Q: What does r²SCAN with semicore states give for a Ga atom (bonded to 4 O at 1.81 to 1.94 Å) in InGaZnO$_4$ quenched into the amorphous state at 270 K ps⁻¹ (defect-free, quenched sample 3) (remark: such values missed their lab check; a learned potential made the glass)?
A: The quadrupole interaction constant C_Q of the ⁷¹Ga nucleus is 24.4 MHz.